Calculated properties

formula; symmetry; functional; rate of change of the HSE06 band gap with pressure [meV per GPa]
Cs3OCl; R-3; HSE06, on r2SCAN's cells; 350.0